3C-SiC (F-43m), Br on C's site, charge +3, no free-carrier scattering, 1e20 defects/cm³ / HSE06 (partly with r²SCAN force constants) + T-matrix and Boltzmann transport (remark: the same calculation in r2SCAN missed its lab check on dopants that give free carriers; the defect's scattering is probably a little low; may not be converged in the phonon mesh; from a small supercell, whose images affect the defect strongly) / lattice thermal conductivity at 200 K: 285 W/(m K) / lattice thermal conductivity at 400 K: 165 W/(m K) / lattice thermal conductivity at 600 K: 120 W/(m K)
ferroelectric Pca2_1 Hf$_{0.5}$Zr$_{0.5}$O$_{2}$(001) film sandwiched between Ti-terminated TiN(111) electrodes under short-circuit conditions, 8 cation planes thick, ordered alloy, rock-salt TiN strained to fit the film, abrupt single-domain model, polarization counted from cubic fluorite, with 1/6 O added for each outermost cation at its top interface, polarized toward the top interface / TASK on r²SCAN+rVV10 geometries (remark: not checked against measurements; sensitive to spin) / out-of-plane electric field in the film (negative if it opposes the polarization): -0.5 MV/cm
(2×1)-reconstructed Si(100) surface with one H per dimer atom, to which 5.1 HCl per nm² are then added, recoil ejection of SiCl3 from the surface, kick along the outward normal to the group SiCl3 as a whole, which has 1 Si-Si bond to the surface and whose Si lies 1.07 Å below the highest atom, 1.18 nm² cell at 0 K, one trajectory after a recoil of 4.402 eV / r²SCAN molecular dynamics / kinetic energy of the SiCl3 along the normal (at 20.59 fs): 3.76 eV / kinetic energy of the SiCl3 along the normal (at 44.79 fs): 2.69 eV / kinetic energy of the SiCl3 along the normal (at 73.39 fs): 1.63 eV / kinetic energy of the SiCl3 along the normal (at 112.99 fs): 0.64 eV / kinetic energy of the SiCl3 along the normal (at 194.39 fs): 0.14 eV
dissociation of adsorbed N$_{2}$ into 2 adsorbed N atoms on Ni(111) / rev-vdW-DF2 / N-N distance in the transition state (breaking bond): 1.73 Å / magnitude of the transition state's imaginary frequency (rigid slab): 599 cm-1 / net Bader charge on the adsorbate in the transition state: -1.19 e / zero-point correction to the forward barrier: -0.07 eV
rearranged form of amorphous SiO2 with F, one impact of a neutral 35 eV Ar atom, incident along the normal, aimed at a point 0.1 Å from the middle of the widest gap between the top atoms, on a line that passes 1.84 Å from F 0.5 Å below the top and 1.56 Å from O 1.2 Å below the top, slab at 0 K, depths below the host's highest atom, negative above it / r²SCAN molecular dynamics (remark: the total energy wasn't well conserved; one trajectory, not a mean; a learned potential made the glass) / kinetic energy of the projectile (at 33 fs): 26.45 eV / kinetic energy of the projectile (at 38.9 fs): 23.62 eV / kinetic energy of the projectile (at 48.6 fs): 9.16 eV / kinetic energy of the projectile (at 76.9 fs): 1.32 eV / kinetic energy of the projectile (at 207.7 fs): 1.28 eV / kinetic energy of the projectile (at 318.2 fs): 1.43 eV
unsupported 8-cation-layer HfO$_{2}$ (101) slab cleaved from the centrosymmetric orthorhombic Pbcn phase, indexed on a 4.9 × 5.7 × 5.2 Å cell, with 3 H2O taken up on each face per 41 Å² cell / one-shot HSE06 on r²SCAN+rVV10 orbitals and geometries (remark: the same calculation in r2SCAN+rVV10 missed its lab check) / surface energy (mean of both faces, relative to the crystal and free H2O at 0 K): -0.04 J/m2 / energy change from the bare film (per H2O taken up, negative if favorable): -1.429 eV
transfer of hfac from adsorbed BOC(CF$_{3}$)(CHC(CF$_{3}$)(O)) to the Ru(0001) surface to leave an adsorbed B atom, hfac: hexafluoroacetylacetonate / r²SCAN+rVV10//rev-vdW-DF2 (remark: the same calculation in rev-vdW-DF2 missed its lab check; the barrier may be too low, as DFT didn't follow the whole path) / activation barrier from the adsorbed reactant: 1.22 eV
H-covered Ge(110) with one adatom bound to each topmost Ge, etch step (*Ge)(*GeH)GeF2 + HF(g) → (*Ge)GeF3 + *GeH2 (HF breaking the Ge-Ge chain bond; once the site has reacted with 1 HF), 1.36 nm² cell / HSE06-D3(BJ)//r²SCAN+rVV10 (remark: r2SCAN+rVV10 missed its lab check on barriers) / activation barrier (from the adsorbed state): 1.75 eV / transition-state energy (relative to the separated reactants): 1.43 eV / reverse barrier: 1.23 eV
BaTiO$_{3}$ crystallized in a perovskite lattice, (110) film at +2% biaxial strain, space group Cm, pseudocubic axes a ≤ b / r²SCAN+rVV10 (remark: not checked against measurements) / mean polar displacement of Ti along a: 0.125 Å / mean polar displacement of Ti along b: 0.124 Å / mean polar displacement of Ti along c: 0.156 Å
aqueous [Cu(C4H4NO2)(H2O)], linear, singlet, ligand bound by 1 amide N; ligand, in any protonation state: succinimidate / B3LYP-D4/C-PCM with no outer waters / highest harmonic wavenumber: 3800 cm-1
an O vacancy holding one H in amorphous InGaZnO4, mean over sites / HSE06 (relaxed in HSE06) (remark: a learned potential made the glass; not checked against measurements; leaves out levels buried in the valence band, so may be too shallow; some of its traps are shallow in r2SCAN, and may ionise in a larger cell) / filled Kohn-Sham defect level relative to the conduction band minimum (charge -1): -0.86 eV
SiH3(NMe2) adsorbed on bare NiSi(010), in the setting Pnma, whose b is the shortest axis, coverage 0.89 per nm², intact / vdW-DF2 (remark: the thin slab distorts; the surface is metastable, as it has a lower form) / shortest bond from adsorbate Si to surface Ni: 2.26 Å
the reaction CH2C* → CHC* + H* on Si-terminated MnP-type RhSi(011) (axes b < a < c) / optB88-vdW//rev-vdW-DF2 (remark: the same calculation in rev-vdW-DF2 missed its lab check) / activation barrier from the adsorbed reactant: 1.20 eV
acetylacetone (enol) adsorbed on bare α-Al2O3(0001), coverage 0.73 per nm², reacted: split into C5H7O2 (on Al) and H (on O), 1 O-H bond opened / HSE06-D3//r²SCAN+rVV10 (remark: other products may be lower) / reactive adsorption energy from the gas (negative if exothermic): -3.12 eV
thermal ALD of molybdenum films on Mo(110) from MoI$_{4}$, with CH$_{3}$OH as the second reactant, doses: 10 Pa for 2 s then 100 Pa for 10 s, with 5 s purges / a mean-field microkinetic model on optB88-vdW//rev-vdW-DF2 (worse than guessing on published processes) (remark: this model missed its lab check; unlimited, CVD-like growth from an endless supply of gas) / net Mo growth per cycle (300 °C): 1.4 atoms/nm²
fluorine at the Σ9 (114)[1$\bar{1}$0] symmetric tilt grain boundary in fcc iridium, one solute atom per 1.25 nm² / r2SCAN (remark: this method missed its lab check) / segregation energy from a substitutional site in bulk Ir (negative if bound) (most stable site): -1.67 eV
Rh$_{2}$CsAs$_{2}$ (I4/mmm, No. 139), r2SCAN structure / r²SCAN + Boltzmann transport with a constant relaxation time (remark: this method missed its lab check on Hall coefficients for a constant mean free path; so anisotropic that a polycrystal's value can lie far from the mean) / ordinary weak-field Hall coefficient at 295 K (negative if electron-like) (field along a): -4.36 ×10⁻¹⁰ m³/C / ordinary weak-field Hall coefficient at 295 K (negative if electron-like) (field along c): -6.18 ×10⁻¹⁰ m³/C / ordinary weak-field Hall coefficient at 295 K (negative if electron-like) (averaged over directions): -4.97 ×10⁻¹⁰ m³/C
amorphous In-Ga-Zn oxide (In:Ga:Zn = 1:1:2), O atom (bonded to 1 In, 1 Ga and 1 Zn; 2.97 Å from the defect) at interstitial H (charge -1; as H on metal; nearest metals In at 1.8 Å, In at 1.9 Å, Zn at 2.2 Å, Zn at 2.9 Å and Zn at 3.2 Å) / r2SCAN (remark: not checked against measurements; a learned potential made the glass; usually not the lowest form at this charge; includes a lasting rearrangement of the glass; without the cell's charged background, about 0.2 eV higher per unit of positive charge; with the core hole its sign may differ) / initial-state O 1s binding-energy shift (relative to its element's mean in the defect-free film): -0.45 eV / initial-state O 1s binding-energy shift (relative to the same atom without the defect): 0.15 eV
tetragonal (P42/nmc) ZrO2 with Gd on 6.25% of the cation sites, Si on 3.12% of the cation sites and compensating vacancies on 1.56% of the O sites, stress-free, one quasi-random Zr29Gd2SiO63 cell / r2SCAN (remark: the same calculation in r2SCAN+rVV10 missed its lab check) / energy relative to the polar Pca21 phase: -28.6 meV per formula unit
C diffusion along the coincidence interface of Rh(111) with Al-terminated α-Al2O3(0001), matched at 3:1 surface cells, rotated by 30°, Al2O3 strained by -2.2% and -2.2% / PBEsol (remark: the same calculation in r2SCAN missed its lab check; an idealized interface; the cell's two interfaces act on each other across the thin layer) / segregation energy from its most stable site in bulk Rh (negative if bound): 0.18 eV
an O vacancy near the interface of amorphous SiO2 on amorphous InGaZnO4 (model 2), 6.6 Å into the amorphous InGaZnO4 from interface 1 / HSE06 (remark: one site in one model; the glass itself may hold the carrier; a nearby site is lower; a lower state of another sort isn't counted; a lower structure may be missing; this method missed its lab check) / transition level above valence band of amorphous InGaZnO4 (+2/0): 2.26 eV
MgO (Fm-3m), Ag on Mg's site, charge -1, no free-carrier scattering, 1e20 defects/cm³, 300 K, relaxation-time approximation / r²SCAN + T-matrix and Boltzmann transport (remark: this method missed its lab check on dopants that give free carriers; the defect's scattering is probably a little low) / phonon frequency (below which 50% of the heat is carried): 6.7 THz / phonon mean free path (below which 50% of the heat is carried): 25 nm
one Ta atom on free-standing monolayer 1H-WSe2 with one W vacancy, where it lands from below / r²SCAN+rVV10 (remark: this method missed its lab check) / height above the sheet's mid-plane: 0.00 Å
W (Im-3m), in hydrostatic tension / PBEsol (remark: not checked against measurements; in r2SCAN an instability sets in before the peak) / ideal hydrostatic tensile strength (first peak of the true stress): 54.2 GPa / engineering mean linear strain at the peak stress: 16 %
Mo(NH$_{3}$)(CO)$_{3}$* decomposition to Mo(NH$_{2}$)(CO)$_{3}$* + H* over Mo/N-terminated β-Mo$_{2}$N(001) / rev-vdW-DF2 (remark: this method missed its lab check) / activation barrier from the adsorbed reactant: 1.34 eV
free-standing SnO$_{2}$ in the rutile structure (P42/mnm, (100) slab, thickness = 6 cation layers), 2×1 cell, with 2 × (O replaced by NH) on each face per 30 Å² cell / one-shot HSE06 on r²SCAN+rVV10 orbitals and geometries (remark: this method missed its lab check; sensitive to the arrangement of H; the k-mesh can miss a band edge) / ionisation energy (from the bulk band edge, face with the higher vacuum level): 8.08 eV / ionisation energy (from the bulk band edge, face with the lower vacuum level): 7.03 eV
reaction Ru(cyclo[CCHCHCHCH])* → Ru* + cyclo[CCHCHCHCH]* on Ru/Si-terminated CsCl-type RuSi(110) / harmonic transition-state theory on rev-vdW-DF2 (remark: this method missed its lab check on barriers; no saddle, and the path may rise further) / log10 of the forward rate constant in s⁻¹ (200 °C): -4.7 / log10 of the forward rate constant in s⁻¹ (300 °C): -1.5 / log10 of the forward rate constant in s⁻¹ (400 °C): 0.7 / log10 of the backward rate constant in s⁻¹ (300 °C, per site at unit coverages): 9.0
reaction Rh(acac)(CO)2(g) + AlI3(g) + 1/2 H2(g) → RhAl(s) + CH3CCC(CH3)O(g) + 2 CO(g) + 3/2 I2(g) + H2O(g), acac: acetylacetonate / RPBE//rev-vdW-DF2 (remark: this method missed its lab check, putting depositions too far uphill) / electronic reaction energy: 3.58 eV / reaction free energy with each gas at 1 bar (200 °C): 1.24 eV / reaction free energy with each gas at 1 bar (300 °C): 0.78 eV / reaction free energy with each gas at 1 bar (400 °C): 0.33 eV
HfZrO4 (Cmmm), Al on Hf's site / DD-RSH-CAM (remark: this charge state isn't settled) / distance from the Al atom to its nearest neighbour, O (charge -1): 1.99 Å / displacement of the Al atom from the lattice site (charge -1): 0.01 Å
Ru substituting for Al at the Σ5 (310)[001] symmetric tilt grain boundary in CsCl-type RuAl, 1.18 solute atoms per nm² / r²SCAN + Landauer transport (remark: this method missed its lab check on pure metals' clean boundaries; may not be converged) / specific resistance added to the clean boundary's: -0.030 fΩ m² / specific resistance: 2.36 fΩ m² / mean electron reflection probability: 75.5 % / Landauer conductance per area: 0.3201 ×10¹⁵ S/m²
gas-phase dissociative electron attachment e⁻ + ZnCl(iPr-amd) → Zn(iPr-amd)⁻ + Cl, iPr-amd: N,N'-diisopropylacetamidinato / ωB97M-V//ωB97X-D3(BJ) (remark: not checked against measurements) / thermochemical threshold energy at 0 K: 3.73 eV
Ti at the Al Σ11 (113) symmetric tilt GB with [1$\bar{1}$0] tilt axis (fcc), one solute atom per 0.93 nm² / PBEsol (remark: the same calculation in r2SCAN missed its lab check; may depend on the cell's size) / segregation energy from a substitutional site in bulk Al (negative if bound) (most stable site): -0.06 eV